DFT results

Compound  Space group  System  observed  Method  Result
monoclinic FO5V3  Pc, no. 7  -  -  r2SCAN+U+rVV10  ρ 4.59 g/cm^3; decomposition energy (negative if stable) -8 meV/atom
tetragonal O4Sr  I4/mcm, no. 140  -  -  r²SCAN  ρ 3.27 g/cm^3; decomposition energy (negative if stable) 88 meV/atom; cohesive energy per atom 3.81 eV per atom
tetragonal In2MgTe4  I-4, no. 82  -  In2MgTe4 (β-Cu2HgI4 type, I-42m): density = 5.39 g/cm³  rev-vdW-DF2  ρ 5.11 g/cm^3; decomposition energy (negative if stable) -16 meV/atom
orthorhombic AgCs2PS4  Fddd, no. 70  -  -  r2SCAN+rVV10  ρ 3.55 g/cm^3; decomposition energy (negative if stable) 22 meV/atom; cohesive energy per atom 3.48 eV per atom
tetragonal K7Ni3O6  P4/mmm, no. 123  -  -  r²SCAN  ρ 2.67 g/cm^3; cohesive energy per atom 3.54 eV per atom
tetragonal AsMn4Sb  P4mm, no. 99  -  -  r²SCAN  ρ 6.64 g/cm^3; decomposition energy (negative if stable) 24 meV/atom; cohesive energy per atom 3.30 eV per atom; DOS at EF 0.44 per eV per atom
HgTa2S4  R-3m  -  -  r2SCAN+rVV10  ρ 7.94 g/cm^3; cohesive energy per atom 5.27 eV per atom; DOS at EF 0.57 per eV per atom
FeRuF6  R-3  -  -  r2SCAN+U  ρ 4.53 g/cm^3; decomposition energy (negative if stable) 22 meV/atom
Li5TmOs2Al2  R-3m  -  -  GGA-PBE  ρ 6.22 g/cm^3; decomposition energy (negative if stable) 129 meV/atom; DOS at EF 0.68 per eV per atom
tetragonal Fe2Si2Th  I4/mmm, no. 139  spin polarization neglected  -  r²SCAN  ρ 8.54 g/cm^3; cohesive energy per atom 5.43 eV per atom; DOS at EF 0.65 per eV per atom
orthorhombic AcLaMo2N6  Pmc21, no. 26  -  -  r2SCAN+D4  ρ 8.01 g/cm^3
tetragonal Co2KO4  I-4, no. 82  -  -  r2SCAN+U  ρ 3.08 g/cm^3
rhombohedral FeNaO3  R-3, no. 148  -  -  GGA-PBE  ρ 3.71 g/cm^3; decomposition energy (negative if stable) -14 meV/atom; cohesive energy per atom 4.42 eV per atom
monoclinic ScSe4Ti2  C2/m, no. 12  -  -  r²SCAN  ρ 5.13 g/cm^3; decomposition energy (negative if stable) 42 meV/atom; cohesive energy per atom 4.89 eV per atom; DOS at EF 0.35 per eV per atom
MnSeO3  Pnma  -  -  r²SCAN  ρ 4.91 g/cm^3; cohesive energy per atom 4.19 eV per atom
ScTi2CuB5  Cmcm  no spin  -  r²SCAN  ρ 4.88 g/cm^3; cohesive energy per atom 6.27 eV per atom; DOS at EF 0.156 per eV per atom